NaMnTiS$_{4}$ (P2/m)
functional: r²SCAN
mean Bader basin volume (Na): 9.8 Å³
mean Bader basin volume (Mn): 9.8 Å³
mean Bader basin volume (Ti): 8.8 Å³
mean Bader basin volume (S): 28.9 Å³

Ba$_{2}$CuF$_{6}$ (Cmce)
functional: r²SCAN
electrons per atom (filled shells, Ba 5p): 5.9
band centre from the valence band top (filled shells, Ba 5p): -10.63 eV
electrons per atom (filled shells, Cu 3d): 9.1
band centre from the valence band top (filled shells, Cu 3d): -1.98 eV
electrons per atom (filled shells, F 2p): 5.8
band centre from the valence band top (filled shells, F 2p): -3.53 eV

ordered Ba$_{0.5}$Ca$_{0.5}$B$_{6}$ (Fm$\bar{3}$m)
functional: r²SCAN
permittivity at 633 nm (ε1): 12
permittivity at 633 nm (ε2): 0.36

Ba2CuZnSb2F14 (C2/c)
functional: r²SCAN
formation energy: -2.89 eV per atom